[HSE06] h-BN in P63/mmc, Mg on B's site, at the measured lattice, charge 0, spin 1/2, about C1 symmetry, nucleus: B with 3 N at 1.42 to 1.45 Å, 1.42 Å from the atom with the most spin (remark: in a test radical the isotropic part was over 25% off the all-electron value): A(¹¹B) principal value (smallest in magnitude) = -6.06 MHz, boron-11 HFC principal value (second largest in magnitude) = -17.6 MHz, boron-11 HFC principal value (largest in magnitude) = -20.9 MHz, part of the ¹¹B hyperfine constant a_iso due to core-electron spin polarization = 0.74 MHz